{"formula": "SnC2Si5", "sg": "Cm", "xc": "r²SCAN+rVV10", "remark": "doubtful: it includes the strain energy of another functional's geometry", "formation energy [eV per atom]": 0.2}
{"formula": "HgCd3SeTe3", "sg": "R3m, No. 160", "xc": "Stillinger-Weber (force field)", "elastic constant C44 [GPa]": 18.25}